Relaxed structures from a DFT study of these cases:
- C on O's site with added F near the interface of amorphous Al2O3 on amorphous InGaZnO4
- C on O's site near the interface of amorphous Al2O3 on amorphous InGaZnO4

They can include metastable forms and reference structures, such as a clean host or a free molecule. Learned potentials proposed many of the starting structures, and made any amorphous part.

A periodic cell (Al52CFGa20In20O157Zn20, charge +5), relaxed in HSE06:
271
Lattice="11 0 0 0 11 0 0 0 25.6374" pbc="T T T"
O 0.229 9.839 0.229
Ga 8.244 3.679 0.26
O 7.509 9.388 0.32
In 2.551 3.865 0.408
O 5.494 7.087 0.407
Zn 6.862 0.175 0.684
Zn 3.523 0.491 0.686
Ga 5.62 5.251 1.005
In 10.851 6.051 1.035
O 5.851 3.232 1.131
O 8.886 5.253 1.07
In 9.377 9.026 1.056
In 3.485 7.428 1.152
O 1.323 7.621 1.182
O 3.764 5.287 1.383
O 9.066 2.636 1.583
Zn 10.961 2.798 1.568
O 0.382 0.884 1.712
O 3.014 2.155 1.695
O 3.268 9.826 1.706
Zn 1.4 9.608 1.809
O 0.93 4.404 2.069
O 5.749 0.272 2.381
Ga 5.664 2.103 2.498
O 9.652 7.419 2.511
O 8.728 10.537 2.462
O 6.349 5.632 2.788
Zn 8.356 5.841 2.874
Ga 10.3 0.263 3.038
O 4.237 7.683 3.134
Zn 8.756 2.873 3.433
O 0.302 9.633 3.439
Ga 2.776 2.029 3.492
In 4.181 9.905 3.552
Ga 1.647 4.862 3.651
O 7.041 2.14 3.758
O 4.528 2.744 3.825
Zn 5.007 4.714 3.898
Ga 10.719 7.836 3.941
O 1.09 6.574 3.98
In 7.331 10.914 4.091
In 5.972 7.388 4.32
O 2.796 0.438 4.405
O 10.034 1.492 4.375
O 9.345 4.476 4.376
O 1.584 3.137 4.483
Zn 2.925 7.13 4.487
O 5.932 9.448 4.531
O 3.239 5.164 4.63
O 7.885 6.973 4.933
Zn 1.362 9.925 5.03
O 2.987 8.921 5.191
Ga 5.851 2.471 5.351
Zn 10.748 3.43 5.396
O 6.178 4.309 5.5
O 8.728 10.101 5.477
O 10.685 8.126 5.728
O 6.734 0.972 5.912
In 8.166 5.141 5.945
O 4.967 6.886 6.15
In 2.733 3.88 6.328
In 9.771 0.642 6.357
Zn 2.828 0.772 6.443
O 4.254 2.269 6.351
In 8.665 8.319 6.548
O 0.77 10.816 6.638
O 0.829 4.708 6.72
Zn 0.347 6.608 6.865
O 9.887 2.656 6.988
In 3.911 8.422 7.017
O 9.347 6.432 7.309
Zn 5.602 5.371 7.369
O 4.227 10.579 7.429
O 1.796 7.916 7.591
In 6.474 10.858 7.592
O 2.125 2.239 7.677
O 7.419 4.516 7.811
O 6.979 8.838 7.827
Ga 0.83 9.48 7.918
O 4.041 4.241 8.006
O 8.494 0.535 8.086
Ga 4.271 2.37 8.244
In 8.157 2.641 8.438
In 0.433 3.357 8.504
O 6.071 1.873 8.603
O 10.109 9.271 8.602
Zn 8.646 5.595 8.944
O 4.089 8.487 9.135
O 5.303 6.138 9.2
O 1.956 10.116 9.316
Ga 3.898 10.368 9.297
O 9.578 3.97 9.504
Ga 3.691 5.205 9.602
In 6.199 7.979 9.63
O 3.708 1.319 9.748
O 10.879 1.572 9.716
O 1.884 4.466 9.695
Zn 2.221 7.933 9.652
In 9.505 0.039 9.885
Zn 1.639 0.957 9.925
O 0.456 7.134 9.92
O 8.234 7.12 10.122
Ga 9.896 8.039 10.068
O 5.694 10.332 10.05
Zn 6.301 1.196 10.464
O 8.162 1.592 10.511
O 4.582 3.805 10.813
O 2.999 6.468 10.902
In 0.918 5.567 11.222
O 9.747 9.462 11.272
In 9.432 2.927 11.448
Ga 3.718 2.131 11.557
O 2.092 1.453 11.767
O 5.815 8.088 11.928
O 3.345 9.307 11.904
C 4.692 4.368 12.005
Zn 8.147 6.286 12.026
F 10.149 6.622 12.037
Ga 4.071 7.498 12.006
Zn 5.144 10.139 11.996
O 0.09 3.893 12.078
O 5.253 1.305 12.192
O 8.124 4.404 12.328
O 5.295 5.396 12.254
O 10.135 1.374 12.878
O 3.976 3.712 12.885
Ga 9.847 8.857 13.036
Ga 0.958 1.299 13.179
O 8.247 7.838 13.229
O 0.668 8.268 13.366
Ga 2.272 9.257 13.404
O 1.214 5.484 13.636
O 3.364 7.2 13.629
O 6.294 10.316 13.608
Ga 6.624 8.485 13.733
Al 0.219 4.024 13.832
Ga 6.144 1.174 13.864
Zn 3.187 5.217 13.894
O 7.604 2.271 14.012
Al 8.052 4.012 14.029
O 1.5 10.809 14.056
O 1.226 2.7 14.304
O 9.575 9.939 14.495
Al 0.776 6.943 14.559
O 9.685 4.014 14.713
In 9.31 1.04 14.813
O 7.413 5.459 14.915
O 3.09 9.217 15.113
O 5.789 7.679 15.239
O 10.208 7.182 15.309
O 5.305 1.426 15.506
Al 3.636 7.543 15.49
O 4.12 5.746 15.551
Al 5.842 5.739 15.829
O 1.954 6.781 15.821
Al 1.968 10.424 15.821
O 3.06 3.513 15.91
Al 8.675 6.46 15.899
Al 9.89 8.92 15.912
Al 1.413 2.557 16.134
O 7.898 0.318 16.263
O 10.566 1.938 16.294
O 8.28 8.2 16.332
O 2.249 1.036 16.368
O 0.726 4.3 16.402
Al 2.405 5.114 16.386
O 0.454 9.596 16.445
Al 4.551 2.803 16.48
Al 6.151 0.334 16.634
O 5.821 4.059 16.615
Al 9.953 3.663 16.654
Al 6.596 8.246 16.933
O 5.522 9.749 16.885
O 8.233 2.899 17.017
O 8.989 5.2 17.085
O 6.688 6.367 17.308
O 3.947 7.653 17.389
Al 7.36 4.349 17.494
Al 8.158 1.331 17.731
O 2.704 10.123 17.668
Al 4.178 9.284 17.948
O 4.219 1.948 17.972
O 2.591 5.243 18.099
Al 2.598 1.03 18.235
O 1.517 2.558 18.166
Al 0.964 9.522 18.192
O 6.503 0.965 18.26
O 10.274 3.474 18.538
Al 2.835 6.897 18.593
Al 1.129 4.305 18.686
O 1.417 7.9 18.695
O 6.74 8.429 18.713
O 10.237 9.056 18.706
O 9.377 0.824 18.835
Al 10.929 1.81 18.827
O 0.887 0.196 18.889
O 0.087 5.715 18.941
Al 7.205 6.719 19.13
O 7.487 4.662 19.233
Al 9.44 5.009 19.274
O 8.923 6.78 19.369
Al 10.675 7.392 19.358
Al 5.125 1.483 19.475
O 4.536 9.339 19.672
Al 9.454 10.262 19.702
O 3.399 0.759 19.928
Al 6.305 9.641 20.004
O 3.538 6.697 20.199
O 1.829 4.208 20.413
O 6.022 6.291 20.377
O 5.969 2.777 20.463
O 7.971 9.978 20.488
O 0.422 1.869 20.564
O 5.838 0.322 20.699
Al 0.897 0.145 20.792
Al 6.185 4.541 20.758
O 1.903 9.661 20.813
O 9.74 4.657 20.988
Al 3.604 10.226 20.972
O 0.044 7.399 21.09
Al 2.913 5.38 21.167
O 10.335 10.411 21.177
Al 4.934 7.409 21.275
Al 1.286 2.968 21.537
O 6.211 8.692 21.581
Al 6.652 1.611 21.747
O 4.368 4.486 21.686
Al 1.592 8.104 21.812
Al 0.028 5.716 21.87
O 3.543 8.431 22.063
O 8.264 2.31 22.243
O 1.81 6.253 22.232
Al 7.645 9.577 22.18
O 7.158 4.787 22.299
Al 8.844 4.149 22.426
O 2.653 2.386 22.537
O 1.007 0.354 22.593
O 0.418 3.951 22.662
O 3.912 10.943 22.688
Al 4.147 3.225 22.877
Al 10.588 10.178 22.933
O 7.062 0.076 23.021
O 5.58 2.203 23.108
O 9.733 5.855 23.146
O 5.063 6.684 23.078
O 9.06 9.019 23.063
Al 2.483 0.774 23.309
O 0.738 8.787 23.32
Al 6.499 5.778 23.61
Al 4.087 8.065 23.688
Al 5.377 10.928 23.702
Al 8.65 1.628 23.846
Al 9.229 7.388 23.778
O 9.976 0.485 24.213
O 9.291 3.465 24.224
O 7.506 7.144 24.18
Al 0.063 3.861 24.33
O 5.337 9.209 24.282
O 4.066 3.441 24.642
O 2.806 8.001 24.846
O 2.152 0.445 24.972
Al 5.709 2.624 24.989
O 6.567 4.61 24.998
Al 1.005 8.325 25.034
O 7.47 1.935 25.17
O 0.97 5.087 25.179
Al 6.501 8.218 25.18
O 5.179 0.804 25.265
O 0.624 2.516 25.324
O 10.212 7.599 25.251
Al 0.432 0.675 25.466

A periodic cell (Al52CFGa20In20O157Zn20, charge +3), relaxed in HSE06:
271
Lattice="11 0 0 0 11 0 0 0 25.6374" pbc="T T T"
O 7.543 9.456 0.238
O 0.243 9.892 0.234
Ga 8.329 3.705 0.261
In 2.611 3.922 0.537
O 5.646 7.19 0.606
Zn 6.883 0.223 0.671
Zn 3.548 0.524 0.699
Ga 5.715 5.31 1.006
In 9.383 9.046 1.001
O 9.026 5.247 1.089
In 10.98 6.095 1.132
In 3.562 7.481 1.109
O 5.841 3.237 1.169
O 1.391 7.693 1.155
O 3.876 5.341 1.425
O 9.142 2.619 1.559
Zn 0.044 2.9 1.645
O 0.423 0.945 1.737
O 3.124 2.164 1.755
Zn 1.419 9.635 1.811
O 3.281 9.894 1.754
O 1.004 4.484 2.226
O 5.753 0.314 2.357
O 9.658 7.49 2.469
O 8.741 10.515 2.477
Ga 5.63 2.135 2.554
O 6.423 5.634 2.779
Zn 8.446 5.829 2.866
Ga 10.3 0.295 2.997
O 4.272 7.721 3.094
Zn 8.705 2.902 3.367
Ga 2.784 2.019 3.544
O 0.328 9.702 3.462
In 4.239 9.898 3.585
O 7.055 2.138 3.787
Zn 4.87 4.791 3.769
O 1.061 6.703 3.835
O 4.511 2.776 3.931
Ga 10.694 7.92 3.917
Ga 1.5 4.868 4.031
In 7.297 10.993 4.049
In 6.087 7.359 4.172
O 9.394 4.45 4.294
Zn 2.896 7.146 4.316
O 9.93 1.401 4.402
O 1.518 2.982 4.387
O 6.047 9.398 4.397
O 2.917 0.433 4.519
O 3.239 5.241 4.705
O 8.017 6.974 4.873
Zn 1.448 9.954 5.013
Zn 10.779 3.218 5.226
O 6.335 4.394 5.243
O 3.002 8.855 5.218
Ga 5.742 2.633 5.415
O 6.098 0.89 5.733
O 10.589 8.214 5.711
O 8.41 10.223 5.743
In 8.258 5.115 5.889
O 0.887 4.897 5.994
O 5.27 6.973 6.068
In 9.797 0.601 6.412
Zn 2.889 0.643 6.534
In 8.618 8.262 6.534
Zn 0.286 6.598 6.701
O 0.8 10.759 6.67
O 10.006 2.632 6.877
O 4.624 3.217 6.882
In 2.645 4.274 6.936
Zn 5.516 5.196 6.936
In 3.889 8.143 7.007
O 9.368 6.348 7.311
In 6.516 10.773 7.354
O 4.206 10.35 7.458
O 2.405 2.194 7.622
O 1.716 7.768 7.587
O 7.32 4.52 7.72
O 7.077 8.848 7.907
Ga 0.853 9.395 7.924
O 3.887 5.596 8.021
O 8.427 0.691 8.081
Ga 4.197 2.255 8.486
O 5.945 1.482 8.616
In 7.723 2.665 8.618
In 0.158 2.925 8.554
O 10.121 9.17 8.594
O 1.357 4.492 8.937
Zn 8.581 5.495 8.937
O 4.195 8.209 9.135
Ga 3.984 10.107 9.345
O 1.998 9.765 9.375
O 0.04 1.105 9.462
O 9.355 3.705 9.526
Zn 2.254 7.656 9.562
In 6.329 8.06 9.695
O 3.646 0.915 9.808
Ga 4.377 5.26 9.772
In 9.429 10.911 9.822
O 4.052 3.438 9.978
O 8.387 7.087 10.094
Ga 9.978 8.004 10.091
Zn 1.682 0.522 10.155
O 5.969 6.051 10.159
O 0.509 7.084 10.311
O 5.693 10.056 10.328
Zn 6.342 0.98 10.531
F 6.823 3.216 10.494
In 1.058 5.201 10.846
O 8.216 1.141 10.869
O 3.121 6.213 10.895
O 9.853 9.421 11.286
Ga 3.701 2.193 11.364
In 9.079 2.919 11.553
O 2.034 1.567 11.731
Zn 7.434 6.272 11.746
O 0.001 3.87 11.933
O 3.372 9.265 11.933
Ga 4.062 7.477 11.979
O 5.858 7.811 12.148
O 5.161 1.255 12.17
Zn 5.077 10.225 12.309
O 8.294 4.693 12.384
O 3.803 3.746 12.692
O 10.138 1.532 12.973
O 8.303 7.775 13.137
Ga 9.781 8.911 13.063
Ga 0.97 1.32 13.184
C 5.023 3.899 13.157
O 5.432 5.042 13.355
O 0.534 8.191 13.432
Ga 2.197 9.118 13.393
Ga 5.905 2.188 13.645
O 3.252 7.246 13.584
Al 0.159 3.983 13.709
Zn 3.033 5.31 13.716
O 1.073 5.474 13.681
Ga 6.686 8.314 13.807
O 7.677 2.527 13.928
O 6.195 10.115 13.957
O 1.479 10.762 13.964
Al 8.147 4.271 14.053
O 1.241 2.75 14.276
O 9.524 9.984 14.519
Al 0.651 6.886 14.663
In 9.237 1.117 14.822
O 9.737 4.066 14.761
O 7.48 5.584 15.014
O 3.063 9.216 15.089
O 5.283 1.488 15.262
O 5.723 7.592 15.268
O 4.045 5.741 15.52
O 10.155 7.195 15.518
Al 3.606 7.538 15.479
Al 6.124 10.925 15.569
Al 5.808 5.732 15.776
O 1.922 6.792 15.84
Al 1.946 10.441 15.75
O 3.083 3.472 15.911
Al 9.843 8.968 15.953
O 7.755 0.333 16.138
Al 1.418 2.578 16.11
Al 8.601 6.509 16.121
O 2.255 1.046 16.296
O 10.566 1.959 16.261
Al 2.454 5.092 16.336
O 8.192 8.291 16.32
Al 4.583 2.743 16.43
O 0.436 9.656 16.401
O 0.753 4.297 16.499
O 5.817 4.061 16.566
Al 9.951 3.632 16.685
O 5.505 9.773 16.743
Al 6.519 8.251 16.938
O 8.118 2.77 17.164
O 8.944 5.113 17.16
O 6.709 6.392 17.306
O 3.949 7.717 17.354
Al 7.313 4.271 17.55
O 2.704 10.169 17.643
Al 7.898 1.131 17.747
O 4.321 1.916 17.928
Al 4.202 9.369 17.884
O 1.526 2.533 18.14
O 2.614 5.255 18.052
Al 0.936 9.567 18.132
Al 2.624 1.055 18.178
O 10.279 3.466 18.543
Al 2.766 6.935 18.464
O 6.499 0.514 18.64
Al 1.125 4.318 18.599
O 1.375 7.953 18.621
O 10.191 9.072 18.63
O 9.35 0.786 18.7
O 6.725 8.491 18.699
Al 10.901 1.795 18.8
O 0.873 0.19 18.885
O 0.079 5.739 18.882
Al 7.188 6.761 19.133
Al 9.438 5.022 19.242
O 7.433 4.712 19.267
O 8.917 6.806 19.321
Al 10.676 7.417 19.315
Al 5.133 1.485 19.487
O 4.559 9.355 19.65
Al 9.487 10.303 19.676
Al 6.389 9.956 19.817
O 3.372 0.852 19.879
O 3.474 6.783 20.054
O 5.953 6.375 20.345
O 1.831 4.264 20.367
O 0.444 1.888 20.539
O 5.984 2.792 20.456
O 7.999 10.181 20.516
Al 0.97 0.168 20.781
Al 6.144 4.608 20.782
Al 4.871 7.757 20.808
O 5.595 0.346 20.898
O 2.06 9.743 20.868
O 9.763 4.691 20.96
O 0.104 7.441 21.034
Al 3.754 10.442 20.98
Al 2.94 5.462 21.088
O 10.425 10.376 21.124
Al 1.308 3.015 21.502
O 6.231 8.778 21.46
O 4.37 4.553 21.648
Al 6.6 1.667 21.819
Al 0.069 5.755 21.835
Al 1.666 8.154 21.791
O 3.631 8.313 22.043
Al 7.611 9.626 22.147
O 1.842 6.287 22.196
O 8.257 2.342 22.253
O 7.184 4.844 22.291
Al 8.87 4.186 22.405
O 2.68 2.448 22.531
O 1.006 0.423 22.588
O 0.452 3.989 22.657
O 3.876 10.957 22.768
Al 4.137 3.355 22.93
Al 10.607 10.216 22.905
O 7.022 0.116 23.031
O 9.061 9.064 23.015
O 5.598 2.375 23.14
O 9.781 5.909 23.105
Al 2.472 0.845 23.337
O 0.765 8.827 23.294
O 5.046 6.48 23.573
Al 6.583 5.765 23.684
Al 4.146 7.939 23.661
Al 5.362 10.861 23.731
Al 9.287 7.439 23.757
Al 8.677 1.679 23.854
O 9.989 0.518 24.203
O 9.334 3.508 24.204
O 7.589 7.155 24.204
O 5.364 9.156 24.244
Al 0.121 3.909 24.343
O 4.065 3.481 24.706
O 2.846 8.06 24.821
O 2.152 0.513 24.999
Al 5.719 2.643 25.021
Al 1.045 8.374 25.018
O 6.705 4.613 25.083
O 5.192 0.812 25.244
O 7.497 1.958 25.181
O 1.04 5.102 25.239
O 10.278 7.627 25.231
Al 6.539 8.216 25.169
O 0.615 2.561 25.362
Al 0.434 0.734 25.491

A periodic cell (Al52CFGa20In20O157Zn20, charge +3), relaxed in HSE06:
271
Lattice="11 0 0 0 11 0 0 0 25.6374" pbc="T T T"
Ga 8.304 3.744 0.247
O 7.533 9.426 0.243
O 0.228 9.876 0.235
In 2.592 3.901 0.5
O 5.636 7.173 0.64
Zn 6.916 0.211 0.683
Zn 3.527 0.489 0.677
Ga 5.674 5.288 1.04
In 9.37 9.024 1.02
O 5.792 3.22 1.144
O 8.985 5.283 1.113
In 3.538 7.467 1.115
O 1.369 7.679 1.141
In 10.95 6.096 1.164
O 3.823 5.336 1.39
O 9.094 2.639 1.528
Zn 10.994 2.877 1.607
O 0.394 0.939 1.726
O 3.094 2.15 1.729
O 3.241 9.864 1.736
Zn 1.376 9.595 1.832
O 0.921 4.442 2.25
O 5.724 0.269 2.366
O 8.697 10.579 2.407
Ga 5.563 2.1 2.506
O 9.638 7.515 2.544
O 6.357 5.6 2.833
Zn 8.385 5.869 2.889
Ga 10.267 0.294 2.991
O 4.238 7.716 3.124
Zn 8.631 2.905 3.325
Ga 2.754 2.038 3.518
O 0.295 9.719 3.491
In 4.189 9.904 3.563
O 6.978 2.135 3.74
O 1.077 6.73 3.741
O 4.496 2.738 3.907
Zn 4.874 4.745 3.87
Ga 1.384 4.9 4.009
Ga 10.71 7.929 4.001
In 7.297 10.954 4.051
O 9.284 4.447 4.284
In 5.984 7.383 4.259
O 9.93 1.469 4.359
Zn 2.866 7.139 4.374
O 2.901 0.463 4.494
O 1.559 2.994 4.488
O 5.946 9.452 4.524
O 3.165 5.191 4.708
O 7.883 6.937 4.917
Zn 1.448 10.122 5.009
Zn 10.688 3.217 5.215
O 2.912 8.894 5.187
Ga 5.782 2.533 5.393
O 6.136 4.363 5.425
O 8.643 10.066 5.443
O 10.625 8.06 5.808
O 6.703 1.035 5.915
O 0.751 4.885 5.918
In 8.184 5.077 5.903
O 5.005 6.958 6.107
In 9.7 0.573 6.325
Zn 2.965 0.931 6.542
In 2.626 4.028 6.524
In 8.623 8.251 6.502
O 4.285 2.434 6.604
O 0.668 10.787 6.648
O 9.759 2.645 6.885
Zn 0.264 6.455 6.998
In 3.812 8.358 6.989
Zn 5.583 5.413 7.178
O 9.248 6.356 7.368
O 4.227 10.492 7.377
In 6.432 10.837 7.517
O 1.899 2.334 7.574
O 7.337 4.387 7.686
O 1.711 7.817 7.69
O 7.069 8.886 7.82
Ga 0.796 9.423 7.869
O 8.495 0.511 8.093
O 4.013 4.554 8.075
In 8.034 2.574 8.406
In 0.125 3.146 8.41
Ga 4.424 2.632 8.519
O 6.102 1.763 8.662
O 0.996 4.949 8.747
O 10.124 9.253 8.683
Zn 8.349 5.557 8.948
O 5.916 6.181 9.105
O 4.124 8.378 9.103
O 1.95 10.039 9.271
Ga 3.91 10.295 9.256
O 9.297 3.855 9.537
O 3.653 1.168 9.62
In 6.301 8.144 9.631
Zn 2.228 7.923 9.699
O 10.886 1.531 9.769
In 9.482 0.028 9.903
Zn 1.664 0.885 9.896
Ga 4.488 5.279 9.864
O 5.702 10.224 10.045
Ga 9.935 8.115 10.146
O 8.358 7.132 10.21
O 4.49 3.463 10.286
Zn 6.336 1.031 10.489
O 0.505 7.336 10.53
O 8.16 1.47 10.661
In 1.043 5.379 10.728
O 3.066 6.274 10.697
Ga 3.775 2.194 11.412
O 9.74 9.532 11.365
In 9.427 2.919 11.467
F 5.322 5.835 11.607
O 2.107 1.59 11.687
O 3.335 9.184 11.83
Ga 4.17 7.394 11.934
O 0.145 4.04 11.97
Zn 8.066 6.347 11.994
O 5.872 8.24 12.024
O 5.196 1.135 12.139
Zn 5.087 10.127 12.217
O 8.282 4.529 12.35
O 10.206 1.462 12.896
O 3.887 3.716 12.878
Ga 1.046 1.302 13.141
Ga 9.88 8.991 13.139
O 8.379 7.82 13.209
Ga 2.257 9.077 13.347
C 5.071 3.673 13.393
O 3.361 7.201 13.544
O 0.574 8.187 13.484
Ga 5.965 1.95 13.686
Al 0.242 4.028 13.771
Zn 3.091 5.294 13.754
Ga 6.713 8.394 13.784
O 5.6 4.692 13.857
O 1.147 5.498 13.87
O 1.551 10.742 13.916
O 7.71 2.401 13.979
O 6.276 10.186 13.984
Al 8.136 4.154 14.055
O 1.265 2.716 14.266
O 9.57 9.998 14.608
O 9.757 3.98 14.732
In 9.299 1.117 14.827
Al 0.693 6.936 14.783
O 7.603 5.573 14.978
O 3.128 9.194 15.042
O 5.76 7.549 15.185
O 5.306 1.407 15.338
Al 3.676 7.529 15.484
Al 5.851 5.624 15.622
O 4.058 5.741 15.563
O 10.193 7.22 15.622
Al 6.203 10.89 15.639
Al 2.011 10.426 15.706
O 3.114 3.457 15.918
O 1.986 6.848 15.927
Al 1.456 2.559 16.11
Al 9.856 8.986 16.093
O 7.827 0.312 16.184
Al 8.618 6.508 16.151
O 2.296 1.026 16.28
O 10.608 1.937 16.279
Al 2.482 5.088 16.339
O 8.182 8.29 16.318
Al 4.614 2.719 16.44
O 0.516 9.647 16.372
O 0.778 4.281 16.485
O 5.855 4.022 16.558
Al 9.974 3.609 16.69
O 5.541 9.715 16.742
Al 6.512 8.175 16.926
O 8.154 2.772 17.178
O 8.988 5.094 17.167
O 6.758 6.34 17.253
O 4.019 7.703 17.364
Al 7.331 4.282 17.538
O 2.761 10.157 17.632
Al 7.928 1.135 17.766
O 4.34 1.911 17.943
Al 4.25 9.35 17.897
O 1.556 2.51 18.131
O 2.632 5.233 18.059
Al 1.001 9.561 18.095
Al 2.661 1.038 18.171
Al 2.789 6.922 18.436
O 10.319 3.45 18.546
O 10.19 9.06 18.505
O 6.517 0.495 18.634
Al 1.146 4.297 18.597
O 1.401 7.953 18.621
O 9.378 0.774 18.71
O 6.717 8.44 18.693
Al 10.932 1.773 18.786
O 0.902 0.164 18.87
O 0.105 5.727 18.869
Al 7.203 6.724 19.126
Al 9.461 5.013 19.218
O 7.448 4.711 19.261
O 8.939 6.803 19.289
Al 10.7 7.405 19.277
Al 5.155 1.469 19.49
Al 9.508 10.265 19.637
O 4.578 9.341 19.66
Al 6.408 9.924 19.81
O 3.393 0.835 19.88
O 3.482 6.77 20.04
O 5.963 6.354 20.344
O 1.833 4.24 20.364
O 0.459 1.858 20.528
O 6.003 2.777 20.457
O 8.025 10.132 20.493
Al 0.988 0.139 20.765
Al 6.149 4.591 20.782
Al 4.879 7.736 20.804
O 5.62 0.327 20.894
O 9.762 4.691 20.945
O 2.087 9.726 20.868
O 0.111 7.44 21.002
Al 3.776 10.432 20.979
Al 2.941 5.447 21.07
O 10.453 10.316 21.083
Al 1.3 2.997 21.498
O 6.24 8.758 21.46
O 4.37 4.536 21.637
Al 6.61 1.649 21.822
Al 0.063 5.755 21.815
Al 1.675 8.137 21.779
O 3.638 8.276 22.044
Al 7.619 9.608 22.137
O 1.835 6.267 22.177
O 8.265 2.329 22.254
O 7.184 4.828 22.297
Al 8.875 4.179 22.395
O 2.673 2.424 22.519
O 1.001 0.394 22.573
O 0.433 3.97 22.651
O 3.884 10.94 22.766
Al 4.133 3.331 22.912
Al 10.607 10.189 22.881
O 7.025 0.093 23.026
O 9.066 9.049 23.006
O 5.596 2.356 23.133
O 9.783 5.907 23.093
Al 2.467 0.819 23.322
O 0.76 8.8 23.286
O 5.037 6.452 23.598
Al 6.578 5.746 23.691
Al 4.138 7.912 23.666
Al 5.368 10.832 23.737
Al 9.278 7.428 23.762
Al 8.675 1.672 23.862
O 9.987 0.506 24.189
O 9.319 3.514 24.208
O 7.58 7.139 24.204
Al 0.105 3.904 24.337
O 5.356 9.129 24.251
O 4.05 3.454 24.684
O 2.834 8.043 24.82
O 2.137 0.491 24.983
Al 5.704 2.612 25.01
Al 1.032 8.358 25.015
O 6.696 4.611 25.099
O 5.187 0.784 25.25
O 7.481 1.941 25.172
O 10.258 7.614 25.24
Al 6.526 8.186 25.182
O 0.608 2.545 25.344
O 1.005 5.089 25.262
Al 0.421 0.711 25.479
